Calculated properties

An inhibitor layer of methanesulfonic acid (bound by MeSO3H + OH* → CH3SO3* + H2O) on amorphous Al2O3 with 7.2 OH per nm² (1.11 nm² cell) was studied in HSE06-D3(BJ)//r²SCAN+rVV10 (remark: r2SCAN+rVV10 missed its lab check on layers' densities and losses; one patch of a glass that a learned potential made; the slab has a lower form), where its reaction energy per added molecule from 0 to 0.9 per nm² equals -1.46 eV, its reaction energy per added molecule from 0.9 to 1.8 per nm² equals -1.30 eV, its reaction energy per added molecule from 1.8 to 2.7 per nm² equals -0.93 eV, its reaction energy per added molecule from 2.7 to 3.6 per nm² equals -0.87 eV and its reaction energy per added molecule from 3.6 to 4.5 per nm² equals 0.16 eV.
Within r²SCAN+rVV10, an inhibitor layer of FC6H4NH2 (bound by FC6H4NH2 → C6H5NF* + ½ H2) on Cu(111) (clean surface) (1.48 nm² surface unit cell) (remark: this method missed its lab check on layers' densities and losses) is found to have a reaction energy per added molecule from 4 to 4.7 per nm² of -0.10 eV.
An inhibitor layer of tris(dimethylamino)(methyl)silane (bound by SiMe(NMe2)3 + H* → SiC5H15N2* + C2H7N) on SiOCH model surface of methylated a-SiO$_2$ (2.8 Si-CH$_3$/nm², 1.4 OH/nm²) (1.45 nm² surface unit cell) was studied in r²SCAN+rVV10 (remark: this method missed its lab check on layers' densities and losses; another form might fill its gaps; one patch of a glass that a learned potential made; the slab may have a lower form), where its reaction energy per added molecule from 0 to 0.7 per nm² equals -1.19 eV and its reaction energy per added molecule from 0.7 to 1.4 per nm² equals 0.22 eV.
Within r²SCAN+rVV10, an inhibitor layer of 1-hexyne (bound by BuCCH → C6H9* + ½ H2) on clean (100) surface of TiN (1.78 nm² surface unit cell) (remark: this method missed its lab check on layers' densities and losses; its electronic state is in doubt; the full layer is unfavourable at 200 °C and 100 Pa) is found to have a reaction energy per added molecule from 5 to 5.6 per nm² of -0.67 eV and a reaction energy per added molecule from 5.6 to 6.2 per nm² of 0.21 eV.
An inhibitor layer of hexamethyldisilazane (bound by SiMe3(NHSiMe3) → Si2C6H18N* + ½ H2) on W(110) (clean surface) (1.48 nm² surface unit cell) was studied in optB88-vdW//r²SCAN+rVV10 (remark: r2SCAN+rVV10 missed its lab check on layers' densities and losses), where its reaction energy per added molecule from 0 to 0.7 per nm² equals -1.28 eV and its reaction energy per added molecule from 0.7 to 1.3 per nm² equals -1.20 eV.
An ordered monolayer of the phosphonic acid C11H25O3P (R-PO(OH)2 → RPO3H* + H*, R = undecyl, H* on a surface anion) on bare monoclinic HfO$_2$(001) substrate was studied in optB88-vdW on rev-vdW-DF2 geometries (remark: not checked against measurements; a small difference, which magnifies errors; at one density or more, includes a rearrangement of the surface; at one density or more, protons moved, so the layer isn't quite the equation's product), where its reaction energy per additional molecule as coverage goes from 2.53 to 3.79 nm⁻² (negative if favourable) equals -4.3 eV.